First-principles data

[LAK on r2SCAN geometries] a-In–Ga–Zn–O with cation ratio In:Ga:Zn = 1:4:1, Ga atom (bonded to 4 O; to 5 O without the defect; 3.56 Å from the defect) at an O vacancy holding one H (charge -1; as H on metal; the missing O was bonded to 2 Ga and 1 Zn; nearest metals Ga at 1.3 Å, Ga at 1.7 Å, Zn at 2.1 Å, Ga at 3.0 Å and Ga at 3.5 Å) (remark: such values missed their lab check; a learned potential made the glass; metals trap two of the electrons, and in HSE06 such forms are almost never as stable as charge +1): nuclear quadrupole coupling constant C_Q of ⁷¹Ga = 11.7 MHz
[r2SCAN + T-matrix and Boltzmann transport] zinc-blende AlP (space group #216), Bᵢ, charge state +1, free-carrier scattering neglected (remark: this method missed its lab check on dopants that give free carriers; the defect's scattering is probably a little low): phononic thermal conductivity at 300 K with 1 × 10¹⁷ defects per cubic centimeter = 105 W/m·K, kL (300 K, defect conc. 1e18 cm⁻³) = 103 W/m·K, phonon contribution to the thermal conductivity at 300 K with 1 × 10¹⁹ defects per cm³ = 87.0 W/m·K, lattice thermal conductivity κL (300 K, 1e20 defects/cm³) = 47.3 W/m·K, lattice thermal conductivity κL (300 K, 1e21 defects/cm³) = 17.0 W/m·K
[harmonic transition-state theory on optB88-vdW//rev-vdW-DF2] MoOF₄* → MoF₄* + O* on Mo(110) precovered with 14.3 Zn/nm², simulation cell of 1.12 nm² in the surface plane (remark: the same calculation in rev-vdW-DF2 missed its lab check on clean surfaces' barriers; DFT didn't follow the whole path; may be too fast, as any rise to the separated fragments isn't counted): log10(kf/s⁻¹) at 200 °C = -5.1, log10(kf/s⁻¹) at 300 °C = -2.0, log10(kf/s⁻¹) at 400 °C = 0.1, log10 of the reaction probability per incident gas molecule at 300 °C = -6.2
[r2SCAN+rVV10] clean monoclinic HfO₂(001) surface, Cl atom (bonded to Hf, and to 2 Hf of the surface) of intact adsorbed HfCl4, adsorbate coverage of 0.95 per nm² (remark: the surface is metastable, as it has a lower form; partly dissociated, with a bond stretched by over 18%; a bond of the surface opens): interatomic distance between bonded Cl and Hf atoms = 2.74 angstrom, shortest adsorbate–surface Cl–Hf distance = 2.62 angstrom, maximum bond length r_max(Cl–Hf_surf) = 2.98 angstrom, z coordinate relative to the highest non-hydrogen atom of the slab without adsorbate = 0.6 angstrom
[rev-vdW-DF2 on r2SCAN+rVV10 geometries] carbon-doped oxide (SiCOH) with one CH3 for every three Si (amorphous Si₃₀C₁₀O₅₅H₃₀ model), reaction Si-CH3 + HBr → Si-Br + CH4 of one molecule with one Si-CH3 bond, a single 1.84 Å bond, picked for its low TS energy, between the attacked Si (bound to 3 O, 1 C) and the leaving C (bound to 3 H, 1 Si, angles to the bond 111°, 111°, 111°) (remark: not checked against measurements; the glass is a bond-switching model): initial-state energy (molecule next to the bond) referenced to the free gas and the bare glass = -0.37 eV
[PW6B95-D3(BJ)//ωB97X-D3(BJ)] reactant complex of the gas-phase reaction CoCp(CO)2 + Si(OH)(OSiH3)3 → Co(OH)(CO)2 + Si(OSiH3)3(cyclo[CHCHCHCHCH]), singlet; second reactant: a molecular model of a lone silanol; surface modeled: silica (remark: not checked against measurements): relative enthalpy at 298 K (vs. separated reactants) = -33.2 kJ mol⁻¹
[r2SCAN+rVV10] amorphous SiO₂ slab bearing 4.1 OH per square nanometer of surface, band of the Mo-O stretch of O bonded to Mo (one mode per cell) at the reacting site after the step O-H* + O-MoOCl3* → (O)2MoOCl2* + HCl (earlier: MoOCl4 binds at O-H and loses Cl as HCl), lateral cell size 1.5 nm² (remark: such values missed their lab check in r2SCAN+rVV10; one small patch, and a learned potential made the glass; the product may have lower forms): harmonic vibrational wavenumber ν̃ = 1062 cm^-1, harmonic frequency of the deuterated isotopologue (D replacing H) = 1063 cm^-1
[ωB97M-V//ωB97X-D3(BJ)] gas-phase dissociation Sc(NH2)(OiPr)2⁻ → Sc(NH2)(OiPr)⁻ + OiPr (remark: not checked against measurements): ΔE_diss(0 K) = 4.55 eV
[HSE] MgO, Oᵢ, spin state with total moment 1 μB for defect charge +1 and 0 μB for defect charge 0 (remark: from an extrapolated curve; such values missed their lab check): ΔE_rel at q = +1, initial geometry q = 0 = 1.09 eV, Huang–Rhys factor for lattice relaxation after the charge-state change 0 → +1, evaluated in charge state +1 = 19
[r2SCAN + T-matrix and Boltzmann transport] beta-Si₃N₄, As_Si, charge state -3, off-site As (interstitial–vacancy-like), free-carrier scattering neglected, defect concentration 1×10²⁰ cm⁻³, 300 K, RTA (remark: this method missed its lab check on dopants that give free carriers; the defect's scattering is probably a little low; this method makes the pure crystal's conductivity far too high): upper cutoff frequency for 50% of the cumulative phonon thermal conductivity = 2.5 THz, phonon MFP Λ at κ_cum/κL = 50% = 390 nm
[ωB97M-V/SMD//B3LYP-D4] bond-breaking attack by aqueous HF, with H₃O⁺ present, on the Ti–O bond of the Ti-silicate model cluster Ti(OH)₃–OSi(OH)₃, explicit solvation by 3 extra waters, 1 molar etchant in preassociated form, bond from metal to entering group formed first (remark: this method missed its lab check; the metal has fewer neighbors than in many solids, so may react far more easily than its film; the metal may hold too few waters; ωB97M-V's barriers on metals are below measured ones; forms with a further bridge, which can be much lower, were left out): gas-phase electronic energy term in the Gibbs free energy barrier ΔG‡ at 25 °C = 57.4 kJ mol⁻¹, contribution of implicit solvation to the free energy of activation at 25 °C = -16.9 kJ mol⁻¹, ΔZPE term of the free-energy barrier ΔG‡ at 25 °C = -1.8 kJ mol⁻¹, activation entropy term −TΔS‡ at 25 °C = 0.8 kJ mol⁻¹
[r²SCAN] a-In–Ga–Zn–O with cation ratio In:Ga:Zn = 2:3:1, O atom (neighbours Ga at 1.89 Å (which has 5 O), Zn at 1.99 Å (5 O), In at 2.07 Å (3 O); 2.92 Å from the defect) at an O vacancy holding one H (charge 0; as H on metal; the missing O was bonded to 1 In and 2 Ga; nearest metals Ga at 1.8 Å, Ga at 2.0 Å, In at 2.5 Å, In at 2.6 Å and Ga at 3.5 Å) (remark: a learned potential made the glass; it may ionize in a larger cell; this form is never the stable one in HSE06): s-projected atomic spin population (PAW sphere) = 0.007 electrons, p-orbital spin population in the atom's PAW sphere = 0.031 electrons
[RPBE//rev-vdW-DF2] WF₆* on Si-terminated tetragonal WSi₂(112) with I* preadsorbed at 4.8 nm⁻², simulation cell of 1.24 nm² in the surface plane (remark: the same calculation in rev-vdW-DF2 missed its lab check on clean surfaces; it binds differently on the clean surface): adsorption energy relative to that on the clean surface (positive = destabilized) = 0.40 eV
[r2SCAN on HSE06 geometries] θ-Al₂O₃, (N_O–N_O) defect complex, charge +1, spin 1/2, on the O site with 3 Al at a mean 1.79 Å and the O site with 3 Al at a mean 1.79 Å, about C2h symmetry, nucleus: N with 1 N at 1.39 Å and 3 Al at 1.99 to 2.04 Å, part of the defect and with the most spin, mean of 2 alike (remark: this charge is never the stable one; in a test radical the isotropic part was over 25% off the all-electron value): ¹⁴N isotropic hyperfine coupling constant = 21.0 MHz, axial part b of the ¹⁴N hyperfine interaction (A∥ = a_iso + 2b) = 21.1 MHz
[rev-vdW-DF2] RuF₅* → RuF₄* + F* reaction on Ru-precovered (16.5 Ru/nm²) RuSi(110) of CsCl type with Ru/Si termination, simulation cell of 0.97 nm² in the surface plane (remark: this method missed its lab check on clean surfaces' barriers; the clean surface's value is doubtful): ΔEa,app (covered − clean), with gas-phase reference states = -1.29 eV
[RPBE//r2SCAN+rVV10] pristine hexagonal-phase La₂O₃(0001) slab after HCl adsorption at 0.8 per nm², lateral cell area of 1.20 nm²: ΔV_vac relative to the unmodified surface, referenced to the bulk-like potential in the slab interior = 0.44 eV
[r2SCAN+rVV10] polar o-phase (Pca21) ZrO₂ (100) film with 6 layers of metal ions and vacuum on both sides, c as the polar axis, adsorbate-free 1×2 supercell of area 51 Å² containing 2 Nd_Zr and 1 V_O, dopants in the second cation layer from the surface (remark: not checked against measurements): Nd doping energy relative to hexagonal Nd₂O₃ as reactant and monoclinic ZrO₂ as product = 0.656 eV per Nd, change in vacuum-level offset upon doping (face nearer the dopants minus far face) = -0.67 eV
[r²SCAN] diamond (C), Pt_C, M_tot = 0 μ_B at q = 0, M_tot = 1 μ_B at q = -1, metastable state at q = -1 (remark: the spin is unsure; such values missed their lab check): free-to-bound emission linewidth at 0 K (electron capture in charge state 0) = 0.16 eV, emission linewidth at 0 K for hole capture by the -1 charge state = 0.18 eV
[ωB97M-V/C-PCM//B3LYP-D4] cleavage of the Ge–Ge bond in GeH₂(GeH₃)-GeH₃ (Ge cluster model) by F⁻ in aqueous solution, 1 further explicit water, etchant at 1 mol/L, an alternative to the lowest path found, direct path with no adduct (remark: this method missed its lab check; rough, as a constrained structure stands in for a saddle; with so few waters the barrier may be far off; ωB97M-V's barriers for Ge and SiGe are far above those from measured etch rates): free energy of activation ΔG_act (25 °C, max. rise from reactants or any prior minimum) = 113.2 kJ mol⁻¹
[GGA-PBEsol] Br grain-boundary diffusion in fcc Rh along the Σ5 (310)[001] symmetric tilt boundary (remark: the same calculation in r2SCAN missed its lab check): energy of substitutional Br relative to the lowest-energy Br configuration there = 0.00 eV, energy of the Br_Rh–v_Rh pair above the most favourable Br configuration there = 0.51 eV, ΔE of the Br interstitial or interstitialcy vs. the most stable Br configuration there = 0.73 eV
[RPBE//r2SCAN+rVV10] SrO-terminated tetragonal SrTiO₃(001), initially clean, with 9.9 HF nm⁻² adsorbed, removal of one surface atom as SrF2(g), lateral cell area of 1.21 nm² (remark: not checked against measurements; a rebuilt layer, which a real surface needn't reach; an upper bound): E_rem, lowest value among the sites found, any ligands sourced from the surface = 2.92 eV
[r2SCAN on r2SCAN+rVV10 geometries] Si(100)-(2×1), with one Cl on each dimer atom, surface Si atom (bonded to 3 Si, and to N of the adsorbate; 1.7 Å below the adsorbate-free surface's top heavy atom) beside reacted Al(NMe2)3 (turned into C6H18AlClN3 (with Cl from the slab, on Si)), coverage 0.85 per nm² (remark: other products may be lower; less sure, as electrons probably drifted into a level that the hole pulls down): final-state Bader charge of Si, including the core-hole charge = -0.37 e
[rev-vdW-DF2] amorphous InGaZnO4 with 6.9 OH per nm², band of the bend of OH bonded to In and Zn (the lower in wavenumber of 2 such; one mode per cell) at the reacting site before the step O-H* + O-SiH2(NHtBu)* → (O)2SiH2* + tBuNH2 (earlier: SiH2(NHtBu)2 binds at O-H and loses NHtBu as tBuNH2), 1.2 nm² cell (remark: not checked against measurements; one small patch, and a learned potential made the glass; less sure, as it couples to atoms that were held): IR intensity per cell with the field normal to the surface = 13 km/mol
[PBEsol ΔSCF on r2SCAN+rVV10 geometries] Cl-terminated Si₀.₅Ge₀.₅(100)-(2×1) (one Cl per dimer atom), I atom (bonded to Ge of the surface) of reacted SiH2I2 (split into ClH2ISi (with Cl from the slab, with no bond to the surface) and I (on Ge)), adsorbate coverage of 0.82 per nm² (remark: its lab check passed, but had no case like this; one random arrangement of the alloy; other products may be lower): binding energy Eb of the iodine 3d5/2 level with respect to the vacuum level of the surface without adsorbates (calibrated to one measured line) = 624.91 eV